{"compound": "Cs3Tl3HgBr8", "space_group": "R-3m", "method": "r²SCAN+rVV10", "band center ε_5d − E_VBM of occupied Hg states [eV]": -5.49, "n(Br 4p) per atom summed over filled states": 5.6, "band center ε_4p − E_VBM of occupied Br states [eV]": -1.32}
{"compound": "KTl3Cl4", "space_group": "Cmmm", "method": "r²SCAN+rVV10", "band center ε_3p − E_VBM of occupied Cl states [eV]": -2.36}
{"compound": "Sn3Pb2BaSe6", "space_group": "C2/m", "method": "r²SCAN+rVV10", "band center ε_5s − E_VBM of occupied Sn states [eV]": -5.74, "n(Sn 5p) per atom summed over filled states": 1.7, "n(Se 4p) per atom summed over filled states": 4.7, "band center ε_4p − E_VBM of occupied Se states [eV]": -2.63}
{"compound": "ScLa3Te6", "space_group": "Pnnm", "method": "r²SCAN+rVV10", "band center ε_5s − E_VBM of occupied Te states [eV]": -10.82, "n(Te 5p) per atom summed over filled states": 4.5, "band center ε_5p − E_VBM of occupied Te states [eV]": -2.45}
{"compound": "TlAg2AsCl6", "space_group": "R3", "method": "r²SCAN+rVV10", "band center ε_4s − E_VBM of occupied As states [eV]": -9.75, "n(As 4p) per atom summed over filled states": 2.2, "n(Cl 3p) per atom summed over filled states": 5.4, "band center ε_3p − E_VBM of occupied Cl states [eV]": -2.85}
{"compound": "AgBi2Se3Cl", "space_group": "P21/m", "method": "r²SCAN+rVV10", "band center ε_4p − E_VBM of occupied Se states [eV]": -2.62, "n(Cl 3p) per atom summed over filled states": 5.5, "band center ε_3p − E_VBM of occupied Cl states [eV]": -3.18}
{"compound": "OsTe2Cl12", "space_group": "P-1", "method": "r²SCAN+rVV10", "band center ε_3p − E_VBM of occupied Cl states [eV]": -3.39}
{"compound": "CuLaRaTe3", "space_group": "Cmcm", "method": "r²SCAN+rVV10", "band center ε_5s − E_VBM of occupied Te states [eV]": -10.45, "n(Te 5p) per atom summed over filled states": 4.9, "band center ε_5p − E_VBM of occupied Te states [eV]": -2.12}
{"compound": "IrInSe3", "space_group": "C2", "method": "r²SCAN+rVV10", "band center ε_4p − E_VBM of occupied Se states [eV]": -3.19}
{"compound": "Sc3SeI4Cl3", "space_group": "P3m1", "method": "r²SCAN+rVV10", "band center ε_3p − E_VBM of occupied Cl states [eV]": -3.30}
{"compound": "Ac2GeBr2", "space_group": "R-3m", "method": "r²SCAN+rVV10", "band center ε_4p − E_VBM of occupied Ge states [eV]": -0.57, "n(Br 4p) per atom summed over filled states": 5.3, "band center ε_4p − E_VBM of occupied Br states [eV]": -4.01}
{"compound": "Ac2MnSnS6", "space_group": "P21/c", "method": "r2SCAN", "band center ε_5s − E_VBM of occupied Sn states [eV]": -8.30, "n(Sn 5p) per atom summed over filled states": 1.9, "n(S 3p) per atom summed over filled states": 4.7, "band center ε_3p − E_VBM of occupied S states [eV]": -2.52}
{"compound": "InCs4SbCl12", "space_group": "P4/mmm", "method": "r²SCAN+rVV10", "band center ε_5s − E_VBM of occupied Sb states [eV]": -11.05, "n(Sb 5p) per atom summed over filled states": 2.2, "n(Cl 3p) per atom summed over filled states": 5.5, "band center ε_3p − E_VBM of occupied Cl states [eV]": -1.67}
{"compound": "MnTlBr2Cl", "space_group": "P4/mmm", "method": "r²SCAN+U+rVV10", "band center ε_4p − E_VBM of occupied Br states [eV]": -1.53, "n(Cl 3p) per atom summed over filled states": 5.6, "band center ε_3p − E_VBM of occupied Cl states [eV]": -2.06}
{"compound": "VGaSe3", "space_group": "P2_1/m", "method": "r²SCAN+rVV10", "band center ε_4p − E_VBM of occupied Se states [eV]": -2.87}
{"compound": "RaRbAsS4", "space_group": "P2_1/m", "method": "r²SCAN+rVV10", "band center ε_3p − E_VBM of occupied S states [eV]": -1.61}
{"compound": "PtGe2Te2S2", "space_group": "C2/m", "method": "r²SCAN+rVV10", "band center ε_5s − E_VBM of occupied Te states [eV]": -11.56, "n(Te 5p) per atom summed over filled states": 3.9, "band center ε_5p − E_VBM of occupied Te states [eV]": -3.44, "n(S 3p) per atom summed over filled states": 4.5, "band center ε_3p − E_VBM of occupied S states [eV]": -3.01}
{"compound": "Tl3SeAt", "space_group": "R-3m", "method": "r²SCAN+rVV10", "band center ε_6p − E_VBM of occupied At states [eV]": -1.95}
{"compound": "MgYbRb2Sb2", "space_group": "P-4m2", "method": "r²SCAN+rVV10", "band center ε_5s − E_VBM of occupied Sb states [eV]": -9.41, "n(Sb 5p) per atom summed over filled states": 4.4, "band center ε_5p − E_VBM of occupied Sb states [eV]": -2.47}
{"compound": "HfCrAgS4", "space_group": "Cm", "method": "r2SCAN", "band center ε_3p − E_VBM of occupied S states [eV]": -3.05}
{"compound": "In2Ba5P6", "space_group": "Pbam", "method": "r²SCAN+rVV10", "band center ε_3p − E_VBM of occupied P states [eV]": -1.98}
{"compound": "PbHCl3", "space_group": "P-1", "method": "r²SCAN+rVV10", "band center ε_3p − E_VBM of occupied Cl states [eV]": -1.79}
{"compound": "SnRb2As2S6", "space_group": "P-3", "method": "r²SCAN+rVV10", "band center ε_4s − E_VBM of occupied As states [eV]": -10.38, "n(As 4p) per atom summed over filled states": 2.8, "n(S 3p) per atom summed over filled states": 4.6, "band center ε_3p − E_VBM of occupied S states [eV]": -2.11}
{"compound": "Au2BaSiS4", "space_group": "I222", "method": "r²SCAN+rVV10", "band center ε_3p − E_VBM of occupied S states [eV]": -3.81}
{"compound": "GaK3S3", "space_group": "P2_1/c", "method": "r²SCAN+rVV10", "band center ε_3p − E_VBM of occupied S states [eV]": -1.09}
{"compound": "GaMg2CuS4", "space_group": "I-42m", "method": "r2SCAN", "band center ε_3p − E_VBM of occupied S states [eV]": -3.21}
{"compound": "CePH", "space_group": "P63/mmc", "method": "r2SCAN", "band center ε_1s − E_VBM of occupied H states [eV]": -2.91}
{"compound": "RbCdUBr6", "space_group": "P-31c", "method": "r²SCAN+U", "band center ε_5f − E_VBM of occupied U states [eV]": -0.08, "n(Br 4p) per atom summed over filled states": 5.5, "band center ε_4p − E_VBM of occupied Br states [eV]": -3.26}
{"compound": "In5AgSe4S4", "space_group": "P-42m", "method": "r²SCAN+rVV10", "band center ε_4p − E_VBM of occupied Se states [eV]": -2.48, "n(S 3p) per atom summed over filled states": 4.6, "band center ε_3p − E_VBM of occupied S states [eV]": -3.42}
{"compound": "CsTlMgBr6", "space_group": "P312", "method": "r²SCAN+rVV10", "band center ε_4p − E_VBM of occupied Br states [eV]": -1.07}
{"compound": "Rb2Tl2PbCl6", "space_group": "C2/m", "method": "r²SCAN+rVV10", "band center ε_6s − E_VBM of occupied Pb states [eV]": -6.03, "n(Pb 6p) per atom summed over filled states": 1.3, "n(Cl 3p) per atom summed over filled states": 5.6, "band center ε_3p − E_VBM of occupied Cl states [eV]": -1.79}
{"compound": "CuAsBrCl6", "space_group": "P1", "method": "r²SCAN+U+rVV10", "band center ε_4p − E_VBM of occupied Br states [eV]": -1.62, "n(Cl 3p) per atom summed over filled states": 5.3, "band center ε_3p − E_VBM of occupied Cl states [eV]": -2.27}